Simulation summary

According to HSE06, 2H-LiNbS2 (P63/mmc) (-1.5% uniaxial strain along [0001]) has a calculated E$_{g}$^dir of 2.156 eV.